Simulation summary

Task: estimate the r2SCAN result for an In atom (neighbours O at 2.05, 2.06, 2.08 and 2.08 Å; nearest metal Zn at 3.00 Å; 2.4 Å from the defect) at an O vacancy (charge +2; the missing O was bonded to 1 In and 2 Zn; nearest metals Zn at 1.9 Å, Zn at 2.3 Å, In at 2.4 Å, Zn at 3.3 Å and In at 3.3 Å) in amorphous InGaZnO4 (cooled at 270 K/ps) (remark: not checked against measurements; a learned potential made the glass; without the cell's charged background, about 0.2 eV higher per unit of positive charge; with the core hole its sign may differ).
Answer: In 1s binding energy shift in the initial-state approximation, relative to the In mean in the pristine film 0.79 eV and initial-state In 1s core-level shift (CLS) from the same atom's binding energy in the pristine structure 0.81 eV

Q: What does r2SCAN-D4//ωB97X-D3(BJ) give for the gas-phase ion-pair formation e⁻ + Mo(CO)3(PMe3) → Mo(CO)3⁻ + PMe3⁺ + e⁻ (remark: not checked against measurements)?
A: The thermodynamic energy threshold E$_{thr}$ at 0 K is 7.96 eV.

Q: What does rev-vdW-DF2//r2SCAN+rVV10 give for the reaction Hf(NMe2)4 → C8H23HfN4* + H* (by C-H scission; Hf(NMe2)4 = tetrakis(dimethylamido)hafnium) at a full inhibitor layer of aniline (bound by aniline → C6H6N* + ½ H2; 1.9 per nm²), less one molecule per cell, on bare Ru(0001) slab (1.57 nm² surface unit cell) (remark: not checked against measurements)?
A: The apparent barrier (transition state vs. separated reactants) is -1.86 eV, the activation barrier relative to the adsorbed state is 0.46 eV, the increase in TS energy caused by the inhibitor, relative to the uninhibited surface, each at its best site is 0.98 eV and the reaction energy with the products still adsorbed, referenced to the separated reactants is -2.87 eV.

Task: estimate the ωB97X-D3(BJ) result for gaseous RhF(CO)3⁻ (doublet, anion of: tricarbonylfluororhodium).
Answer: Rh–F interatomic distance 2.082 Å, shortest center-to-ligand Rh-C distance 1.840 Å, center-to-ligand d$_{max}$(Rh–C) 1.932 Å, minimum bond angle θ(C–Rh–C) 93 degrees, θ$_{max}$(C–Rh–C) 150 degrees and smallest angle subtended at rhodium by its carbon and fluorine neighbours 92 degrees

Q: What does r2SCAN+rVV10//rev-vdW-DF2 give for the reaction Al(acac)(CH3)2* → Al(acac)(CH3)* + CH3* on Al/Sc-terminated Al3Sc(111) (acac: acetylacetonate) (remark: this method puts whole depositions too far uphill)?
A: The reaction energy with each species adsorbed separately is -0.05 eV.

Q: What does harmonic transition-state theory on optB88-vdW//rev-vdW-DF2 give for N loss from adsorbed MoNF$_5$ to give MoF$_5$* and N* on β-Mo$_2$N(001) with Mo/N termination (remark: the same calculation in rev-vdW-DF2 missed its lab check on barriers)?
A: The log10 k$_{fwd}$ (s⁻¹) at 200 °C is 5.3, the log10 k$_{fwd}$ (s⁻¹) at 300 °C is 6.6, the log10 k$_{fwd}$ (s⁻¹) at 400 °C is 7.4 and the log10 of the reverse reaction rate per site in s⁻¹ at unit coverages and 300 °C is -5.3.

Task: estimate the rev-vdW-DF2 result for a parallel bilayer of WSi2N4 sliding from AbBcBbA BcCaCcB to AbBcBbA CaAbAaC stacking (atomic planes listed from the bottom, A/B/C for anions and a/b/c for cations) (remark: not checked against measurements; sensitive to the choice of valence shells).
Answer: formation energy of a shear domain wall within the FK model 1.567 eV/nm, formation energy of a tensile domain wall within the FK model 2.610 eV/nm and width of a tensile stacking boundary according to the Frenkel-Kontorova model 12.46 nm

Task: estimate the HSE06 on r2SCAN+rVV10 geometries result for an α-In2Se3-type monolayer of In2Se3 in its polar form (the polar form is taken with its fourfold metal below and sixfold above, in an applied vertical field D/ε0, positive upward, atoms held fixed) (remark: not checked against measurements).
Answer: calculated E$_g$ (E$_{ext}$ = -2 V/nm) 1.640 eV, calculated E$_g$ (E$_{ext}$ = 0 V/nm) 1.560 eV and calculated E$_g$ (E$_{ext}$ = 2 V/nm) 1.477 eV

Q: What does TASK give for a stack of amorphous Al2O3 on β-Ga2O3(-201) (IF2) (remark: one small model of the interface; the same calculation in HSE06 missed its lab check)?
A: The valence band offset (VBM of β-Ga2O3 less that of amorphous Al2O3) is -0.72 eV and the conduction band offset (CBM of amorphous Al2O3 less that of β-Ga2O3) is 2.62 eV.

Q: What does r2SCAN give for Co at the Ru(0001)/TiN(111) coincidence interface with Ti-terminated TiN (Γ = 1/1.01 atoms/nm², 16:13 interface supercell, twisted by 13.9°, TiN lattice strained 0.3% and 0.3%) (remark: not checked against measurements; an idealized interface, with no sites tried inside the TiN; the conductor would break within itself first)?
A: The surface segregation energy E$_{seg}$^surf relative to substitution in bulk Ru, solute on the Ru fracture surface (negative if bound) is -0.40 eV.

Q: What does r2SCAN+rVV10 give for W_3/α-cristobalite SiO$_2$(101) with 4.9 single Si–OH groups per nm² (remark: this method missed its lab check; reactions weren't searched for, so a lower one may exist)?
A: The relative energy of the surface-bond-cleaving geometry versus the lowest-lying intact geometry is -2.32 eV.

Q: What does LDA give for wurtzite AlN with Zn on 33.3% of the cation sites and Ta on 16.7% of the cation sites (stress-free, one quasi-random Al24Zn16Ta8N48 cell) (remark: not checked against measurements)?
A: The lattice constant a is 3.202 Å and the lattice constant c is 5.003 Å.

Task: estimate the PBEsol (partly with r2SCAN force constants) + T-matrix and Boltzmann transport result for the Ni$_\text{B}$ defect in zinc blende BN (neutral defect with 3 unpaired electrons, concentration 1 × 10²⁰ cm⁻³) (remark: the same calculation in r2SCAN missed its lab check; leaves out scattering by the defect's spin or reorientation; from a small supercell, whose images affect the defect strongly).
Answer: mean phonon-defect scattering rate τ⁻¹ at 3 THz from the force-constant perturbation V$_K$ alone 0.077 ns⁻¹, mean phonon-defect scattering rate τ⁻¹ at 4 THz from the force-constant perturbation V$_K$ alone 0.26 ns⁻¹, mean phonon-defect scattering rate τ⁻¹ at 6 THz from the force-constant perturbation V$_K$ alone 1.7 ns⁻¹, mean phonon-defect scattering rate τ⁻¹ at 8 THz from the force-constant perturbation V$_K$ alone 7.6 ns⁻¹, mean phonon-defect scattering rate τ⁻¹ at 12 THz from the force-constant perturbation V$_K$ alone 130 ns⁻¹ and mean phonon-defect scattering rate τ⁻¹ at 16 THz from the force-constant perturbation V$_K$ alone 110 ns⁻¹

Task: estimate the HSE06 result for the Ru$_\text{W}$ defect in 2H-Se$_2$W [P6$_3$/mmc] (remark: less sure for a partly filled d or f shell; a lower state may be missing).
Answer: (1-/0) level relative to the valence band maximum 1.31 eV and (1-/0) level's depth below the conduction band minimum 0.20 eV

Task: estimate the scalar-relativistic Hartree-Fock result for the isolated neutral Rh–I diatomic system (lowest electronic state found, head-on collision, vs. center-of-mass energy) (remark: not checked against measurements).
Answer: classical turning point at 1000 eV 0.720 Å and classical turning point at 3000 eV 0.519 Å

Task: estimate the r2SCAN+rVV10 result for a Si DB backed by three N atoms near the interface of Si$_3$N$_4$ with the polar faces of GaN (1.0 Å into the amorphous Si3N4 from interface 2, the N face, (000-1), of GaN against Si3N4, total charge 0, reaction: Si• + H2O → Si-OH + H) (remark: one path at one site in one model; the released atom ends up bonded, not free; not checked against measurements).
Answer: formation energy of the initial state from the neutral dangling bond and gas-phase H$_2$O 0.26 eV and apparent activation energy relative to the separated neutral dangling bond and gas-phase H$_2$O 0.42 eV